Simulation summary

| Crystal | Symmetry | System | Functional | Remark | E<sub>f</sub> [eV] |
|---|---|---|---|---|---|
| InCu<sub>3</sub>O<sub>2</sub> | Pccm | neutral antisite copper on the indium sublattice (CuIn), relative to the pure elements, supercell of 24 atoms | vdW-DF | doubtful: it includes the strain energy of another functional's geometry | -0.05 |
| GaAlP2 | P21/m | neutral P-on-Ga antisite, 32-atom cell, from the pure elements | BEEF-vdW | doubtful: it includes the strain energy of another functional's geometry | 1.92 |
| Ca<sub>3</sub>YAu<sub>4</sub> | Im-3m | neutral antisite gold on the calcium sublattice (AuCa), relative to the pure elements, supercell of 32 atoms | BEEF-vdW | doubtful: it includes the strain energy of another functional's geometry | 0.72 |
| In<sub>4</sub>Ga<sub>3</sub>AlSe<sub>8</sub> | P-42m | neutral vacant gallium site (VGa) (site 3 of 3), relative to the pure elements, supercell of 32 atoms | DFT-HSE06 | doubtful: it includes the strain energy of another functional's geometry | 3.81 |
| Pd2CuSn | P4/mmm | neutral Sn vacancy, 32-atom cell, from the pure elements | r²SCAN+rVV10 | - | 1.85 |
| Fe<sub>6</sub>BSi<sub>2</sub> | P31m | neutral vacant silicon site (VSi), relative to the pure elements, supercell of 27 atoms | DFT-PBEsol | - | 2.86 |
| Sn<sub>2</sub>Ge<sub>2</sub>STe<sub>3</sub> | Pm | neutral vacant tellurium site (VTe) (next to 1 Ge and 2 Sn), relative to the pure elements, supercell of 32 atoms | SOGGA | doubtful: it includes the strain energy of another functional's geometry | 1.83 |
| Heusler LiNi2Ge | Fm-3m | neutral Ni-on-Ge antisite, 32-atom cell, from the pure elements | DFT-r2SCAN | - | 1.78 |
| CsCrTe<sub>2</sub> | R3m | neutral vacant cesium site (VCs), relative to the pure elements, supercell of 28 atoms | DFT (LDA) | doubtful: it includes the strain energy of another functional's geometry | 2.07 |
| ZrRuAl | P31m | neutral vacant zirconium site (VZr), relative to the pure elements, supercell of 27 atoms | BEEF-vdW | doubtful: it includes the strain energy of another functional's geometry | 3.41 |
| MgRhIn<sub>2</sub> | Cmcm | neutral antisite magnesium on the rhodium sublattice (MgRh), relative to the pure elements, supercell of 24 atoms | DFT-r2SCAN | - | 1.81 |
| Ge7Si | P21/m | neutral Ge vacancy (site 2 of 7), 64-atom cell, Ge-rich | DFT-HSE06 | doubtful: it includes the strain energy of another functional's geometry | 3.05 |
| Mg<sub>5</sub>Zn<sub>3</sub>O<sub>8</sub> | P2/m | neutral vacant oxygen site (VO) (site 4 of 4), relative to the pure elements, supercell of 32 atoms | DFT-r2SCAN | - | 6.08 |
| Ti<sub>2</sub>Rh<sub>2</sub>Ni<sub>2</sub>GaAl | P-4m2 | neutral antisite aluminum on the gallium sublattice (AlGa), relative to the pure elements, supercell of 32 atoms | r²SCAN+SOC | - | -0.48 |
| BaSe<sub>3</sub> | Pc | neutral vacant selenium site (VSe) (site 2 of 3), Se-rich limit, 32-atom supercell | DFT-r2SCAN | doubtful: it relaxed to a cell whose proportions differ from the given one's by over 8% | 0.63 |
| TiTaRu<sub>2</sub> | Cmmm | neutral vacant tantalum site (VTa) (next to 8 Ru, 4 Ta and 2 Ti), relative to the pure elements, supercell of 24 atoms | DFT-HSE06 | doubtful: it includes the strain energy of another functional's geometry | 1.08 |
| GaAl<sub>2</sub>P<sub>3</sub> | P6<sub>3</sub>mc | neutral vacant phosphorus site (VP) (next to 4 Al), relative to the pure elements, supercell of 36 atoms | SevenNet-0+D3(BJ) (machine-learned potential) | - | 3.68 |
| Sb<sub>3</sub>Se<sub>2</sub> | R-3m | neutral antimony self-interstitial (Sb<sub>i</sub>), Sb-rich limit, 35-atom supercell | r²SCAN+D3(BJ)+SOC | doubtful: it includes the strain energy of another functional's geometry | 0.77 |
| LuLaO<sub>2</sub> | R-3m | neutral vacant oxygen site (VO), relative to the pure elements, supercell of 28 atoms | DFT (LDA) | doubtful: it includes the strain energy of another functional's geometry | 6.92 |
| Cu<sub>11</sub>Ga<sub>3</sub> | Pm | neutral vacant copper site (VCu) (site 3 of 6), Ga-rich limit, 28-atom supercell | DFT-HSE06 | doubtful: it includes the strain energy of another functional's geometry | 0.74 |
| SrLaTi<sub>2</sub>O<sub>6</sub> | I-42m | neutral antisite lanthanum on the titanium sublattice (LaTi), relative to the pure elements, supercell of 40 atoms | DFT-HSE06 | doubtful: it includes the strain energy of another functional's geometry | 2.33 |
| Mn<sub>2</sub>RuC<sub>6</sub>N<sub>6</sub> | P-31m | neutral vacant manganese site (VMn), relative to the pure elements, supercell of 30 atoms | DFT-HSE06 | - | 4.89 |
| MgCd<sub>5</sub>Te<sub>6</sub> | R3 | neutral vacant tellurium site (VTe) (site 1 of 4), relative to the pure elements, supercell of 24 atoms | DFT (LDA) | doubtful: it includes the strain energy of another functional's geometry | 3.17 |
| Au<sub>2</sub>SnSb<sub>2</sub> | R-3m | neutral interstitial copper (Cu<sub>i</sub>), relative to the pure elements, supercell of 35 atoms | SOGGA11 | doubtful: it includes the strain energy of another functional's geometry | 0.37 |